r²SCAN on r²SCAN+rVV10 geometries gives a surface Hf atom (bonded to 6 O and H, and to C of the adsorbate; 1.8 Å below the adsorbate-free surface's top heavy atom) beside intact adsorbed AlHMe2 on HfO2(-111) (monoclinic, hydroxylated, 2.3 terminal OH nm⁻² + 2.3 bridging OH nm⁻²) (adsorbed at an areal density of 0.76/nm²) (remark: a bond of the surface opens) a Bader charge of Hf (ground state) of 2.63 e and a Bader charge of Hf (with the core hole, counting its charge) of 2.76 e.

HSE06 on r²SCAN geometries gives an extra Ir atom in amorphous HfSiO4 (mean over cells' lowest sites) (remark: not checked against measurements; a learned potential made the glass) a transition level above valence band (+1/-1) of 3.55 eV.

rev-vdW-DF2 gives an ordered monolayer of the phosphonic acid C18H39O3P (R-PO(OH)2 → RPO3H* + ½ H2, R = octadecyl) on Co(0001) (clean surface) (remark: this kind of calculation missed its lab check) a packing density with the lowest energy per molecule (out of 3.17, 3.81 and 4.76) of 4.76 molecules/nm².

r²SCAN ΔSCF on r²SCAN+rVV10 geometries gives an N atom (bonded to N) of intact adsorbed N2O on hydroxylated m-ZrO2(-111) slab with 4.5 bridge-bonded OH per nm² of surface (adsorbed at an areal density of 0.75/nm²) (remark: not checked against measurements; less sure, as electrons probably drifted into a level that the hole pulls down) a core-level N 1s binding-energy shift (relative to N bonded to N in gaseous N2O) of -1.67 eV and a final-state (screening) part of the N 1s shift (relative to N bonded to N in gaseous N2O) of -2.16 eV.

r²SCAN on HSE06 geometries predicts that a substitutional Tc impurity at the Si site in α-quartz SiO2 (charge -1, spin 2, about C2 symmetry, nucleus: O with 2 Si at 1.60 to 1.62 Å, 3.54 Å from the atom with the most spin, mean of 2 alike) has a quadrupole coupling eQVzz/h of ¹⁷O of -5.48 MHz and a net spin on the atom (in its Voronoi cell) of 0.004 electrons.

r²SCAN ΔSCF on r²SCAN+rVV10 geometries gives a C atom (in C12H30N4W; bonded to 3 H and C; one of 6 alike) of reacted W(NtBu)2(NMe2)2 (split into C10H24N3W (on N and Ta) and C2H6N (on Ta)) on bare cubic TaN(100), distorted (coverage 0.65 per nm²) (remark: not checked against measurements; the thin slab distorts; the surface is metastable, as it has a lower form; the slab is probably too thin, so it may be 0.4 eV off; other products may be lower; the hole is probably overscreened in this small cell) a core-level C 1s binding-energy shift (relative to C bonded to 3 H and C in gaseous W(NtBu)2(NMe2)2, after adding the adsorbate-free surface's work function) of -1.08 eV and a final-state (screening) part of the C 1s shift (relative to C bonded to 3 H and C in gaseous W(NtBu)2(NMe2)2, after adding the adsorbate-free surface's work function) of -1.72 eV.

ωB97M-V/SMD//B3LYP-D4 predicts that H3PO4-mediated Ga–P bond scission in the GaP model cluster Ga(OH)2(H2O)-PH2 in water (with 6 extra explicit water molecules and 1 M etchant, route where the new group first attaches to the metal) (remark: this method missed its lab check; the change with temperature is unreliable; the metal has fewer neighbors than in many solids, so may react far more easily than its film; the metal may hold too few waters; ωB97M-V's barriers on metals are below measured ones) has a Gibbs energy barrier at 80 °C (largest rise from the reactants or any minimum reached first) of 70.1 kJ/mol, a log10 of the Eyring rate per bond in s⁻¹ (80 °C, 1 mol/L of etchant) of 2.5, a Gibbs energy barrier at 160 °C (largest rise from the reactants or any minimum reached first) of 71.8 kJ/mol and a log10 of the Eyring rate per bond in s⁻¹ (160 °C, 1 mol/L of etchant) of 4.3.

transition-state theory on PBEsol gives isolated Cr(ads) at step B (triangular microfacet) of Rh(111) (remark: the same calculation in r2SCAN+rVV10 missed its lab check on barriers; the search for paths was incomplete; a saddle lies slightly off the traced path) a rate per path of hopping along the step's foot (25 °C) of 5.7e+07 s⁻¹, a rate per path of hopping along the step's foot (100 °C) of 4.4e+08 s⁻¹, a rate per path of hopping along the step's foot (250 °C) of 4.5e+09 s⁻¹ and a rate per path of hopping along the step's foot (400 °C) of 1.6e+10 s⁻¹.

BEEF-vdW on rev-vdW-DF2 geometries gives an ordered monolayer of the thiol C6H6S (R-SH → RS* + ½ H2, R = phenyl) on bare Cu(110) (3.19 molecules per nm², 2 per cell) (remark: not checked against measurements; without the metal adatoms that real thiolates bind; a thicker slab binds a little more weakly; a ring has leant over, and binds through its carbons) a reaction energy per molecule (from the uncoated surface and the gas, negative if favourable) of -1.26 eV.

binary-encounter-Bethe (BEB) theory on G0W0 levels//ωB97X-D3(BJ) gives gaseous Nb(NtBu)H3 (name: (tert-butylimido)trihydridoniobium) (remark: not checked against measurements) a total electron-impact ionization cross section at 100 eV of 19.7 Å², a total electron-impact ionization cross section at 200 eV of 15.4 Å², a total electron-impact ionization cross section at 500 eV of 8.98 Å² and a total electron-impact ionization cross section at 1000 eV of 5.42 Å².

GGA-PBEsol gives the band of the torsion of OH bonded to Si (mixed with the bend of OH bonded to Hf and Si; one mode per cell) at the reacting site after the step O-H* + HfCl4 → O-HfCl3* + HCl on 4H-SiC(0001) passivated with one OH group per surface silicon (1.0 nm² surface cell) (remark: not checked against measurements; an idealized termination; the product may have lower forms) an infrared intensity (per cell, field normal to the surface) of 0.4 km/mol.

r²SCAN ΔSCF on r²SCAN+rVV10 geometries gives a surface O atom (bonded to 3 La, and to Si of the adsorbate; 0.6 Å above the adsorbate-free surface's top heavy atom) beside reacted SiCl4 (split into Cl3Si (on La and O) and Cl (on La)) on hexagonal La2O3 with a bare (0001) surface (adsorbed at an areal density of 0.83/nm²) (remark: its lab check passed, but had no case like this; the substrate's O line converged slowly; other products may be lower) an initial-state part of the O 1s shift (relative to the substrate's own line) of 1.88 eV.